Computed values

Task: estimate the r2SCAN meta-GGA result for orthorhombic Rh₈GeSb₂ (space group #71).
Answer: atomic volume 15.6 Å3/atom

Q: What does r2SCAN meta-GGA give for hexagonal Mg₃PtIn₃Ge₂ (space group #189)?
A: The atomic volume is 20.6 Å3/atom.

Task: estimate the r2SCAN meta-GGA result for monoclinic IrP₄ (space group #14).
Answer: atomic volume 15.6 Å3/atom

Q: What does r2SCAN meta-GGA give for YZn2Sn (space group P4/mmm)?
A: The atomic volume is 20.5 Å3/atom.

Task: estimate the r2SCAN meta-GGA result for monoclinic Pt₄CuSn (space group #12).
Answer: atomic volume 15.6 Å3/atom

Task: estimate the r2SCAN meta-GGA result for LaMgCu4 (space group F-43m).
Answer: atomic volume 16.5 Å3/atom

Task: estimate the r2SCAN+rVV10 result for CsTlZn2Cl8 (space group R-3).
Answer: atomic volume 26.6 Å3/atom

Q: What does r2SCAN+rVV10 give for orthorhombic C₁₄H₁₂CdO₇ (space group #46)?
A: The atomic volume is 9.8 Å3/atom.

Q: What does r2SCAN meta-GGA give for cubic Zr₆InAl (space group #200)?
A: The atomic volume is 21.9 Å3/atom.

Q: What does r2SCAN meta-GGA give for hexagonal BaNb₃S₆ (space group #193)?
A: The atomic volume is 23.6 Å3/atom.

Task: estimate the r2SCAN meta-GGA result for monoclinic Ba₅Ag₂F₁₂ (space group #12).
Answer: atomic volume 19.9 Å3/atom

Task: estimate the r2SCAN+rVV10 result for monoclinic FrPdPo (space group #12).
Answer: atomic volume 37.4 Å3/atom

Task: estimate the r2SCAN+rVV10 result for monoclinic Cs₂NdInCl₆ (space group #14).
Answer: atomic volume 35.5 Å3/atom

Q: What does r2SCAN+U give for monoclinic K₃UO₄ (space group #13)?
A: The atomic volume is 17.9 Å3/atom.

Task: estimate the r2SCAN meta-GGA result for rhombohedral Fe₆Pd₁₂N (space group #166).
Answer: atomic volume 13.8 Å3/atom

Q: What does r2SCAN meta-GGA give for tetragonal BaY₂In₃ (space group #123)?
A: The atomic volume is 30.0 Å3/atom.

Q: What does r2SCAN meta-GGA give for tetragonal MgNb₂Pt₉ (space group #123)?
A: The atomic volume is 15.5 Å3/atom.

Task: estimate the r2SCAN meta-GGA result for monoclinic Au₈Sn₂Si (space group #12).
Answer: atomic volume 19.4 Å3/atom

Task: estimate the r2SCAN meta-GGA result for Na4Ce3MnS8 (space group R-3m).
Answer: atomic volume 23.3 Å3/atom

Q: What does r2SCAN meta-GGA give for monoclinic Ti₈Ge₂Sb (space group #12)?
A: The atomic volume is 16.9 Å3/atom.

Q: What does r2SCAN meta-GGA give for orthorhombic BaFe₂Al₃ (space group #63)?
A: The atomic volume is 19.5 Å3/atom.

Q: What does r2SCAN meta-GGA give for trigonal Pt₂Zn₂Ga (space group #164)?
A: The atomic volume is 16.2 Å3/atom.

Task: estimate the r2SCAN meta-GGA result for triclinic Ni₃Pt₇ (space group #2).
Answer: atomic volume 14.2 Å3/atom

Task: estimate the r2SCAN meta-GGA result for tetragonal CeDyZn₂As₂O₂ (space group #99).
Answer: atomic volume 17.8 Å3/atom